DFT results

We ran r2SCAN on SrNi₁₀P₆ (Pnma, orthorhombic) and found that its density is 6.47 g/cm³, its energy above competing phases is 3 meV/atom, its cohesive energy is 4.71 eV/atom and its states at Fermi level is 0.49 per eV per atom.
When Sc₁₇HfB₃₆(10-14) (R-3m, rhombohedral) is calculated with r2SCAN, the surface energy is 3.08 J/m².
When ZrAu2 (I4/mmm) is calculated with r2SCAN, the density is 14.31 g/cm³, the energy above competing phases is -36 meV/atom, the cohesive energy is 4.82 eV/atom and the states at Fermi level is 0.34 per eV per atom.
We ran r2SCAN on holmium orthotantalate (C2/c, monoclinic) and found that its density is 9.37 g/cm³ and its energy above competing phases is -62 meV/atom.
When Ti₆BN₃ (P2₁/m, monoclinic) is calculated with r2SCAN, the energy of formation is -1.36 eV per atom.
When Y10Sb3Te3 (P-62m) is calculated with r2SCAN+rVV10, the share of the equilibrium shape on {0001} is 5.2 %.
We ran r2SCAN on AgZnGaS₃ (I-42d, tetragonal) and found that its energy of formation is -0.73 eV per atom.
When Rb₂Pb₂Te₃ (C2/c, monoclinic) is calculated with r2SCAN+rVV10, the bulk modulus is 22 GPa.
When MnNi₇ (Fm-3m, cubic) (double counting: fixed, kelvin: 600) is calculated with r2SCAN+DMFT at 600 K with a fixed double counting, the magnetic ions' share of the states at the poorer edge of the gap by DMFT, taken as 0 if there is no gap or a wide band sets it is 0.00 %.
We ran r2SCAN+rVV10 on Ag₂HgSiSe₂S₂ (C2, monoclinic) and found that its volume is 23.3 Å³ per atom.
When Ba24Sr11MgO36 (Pm) is calculated with r2SCAN0, the density is 5.72 g/cm³ and the energy above competing phases is 45 meV/atom.
When NaAgF₄ (I4/mcm, tetragonal) is calculated with DD-RSH-CAM with spin-orbit coupling, the computed band gap is 6.75 eV.